DFT results

HSE06 on r²SCAN geometries gives a Ga atom (bonded to 4 O; to 5 O without the defect; 3.87 Å from the defect) at an O vacancy (charge +2; the missing O was bonded to 2 Ga and 1 Zn; nearest metals Ga at 1.8 Å, Zn at 2.4 Å, Ga at 2.5 Å, Ga at 3.2 Å and Ga at 3.5 Å) in a-Ga-Zn-O (cation ratio Ga:Zn = 5:1) (remark: such values missed their lab check; a learned potential made the glass; the sign means little, as η is near 1) a C_Q (e²qQ/h) of ⁷¹Ga of -25.9 MHz.

LAK on r²SCAN geometries gives a Ga atom (bonded to 4 O at 1.80 to 1.90 Å) (the 2nd highest in coupling of 5 such) in amorphous In-Ga oxide (In:Ga = 1:2) (defect-free, quenched sample 6) (remark: such values missed their lab check; a learned potential made the glass) a C_Q (e²qQ/h) of ⁷¹Ga of 19.9 MHz.